Computed values

Crystal & Space group & Functional & Spin Hall conductivity in r2SCAN with the spin along its own flow [ħ/e S/cm] & Spin Hall conductivity in r2SCAN [ħ/e S/cm] \\
\hline
In$_{3}$Se$_{4}$ & #166 & r2SCAN, intrinsic part, bands filled at 300 K & 3 & 4 \\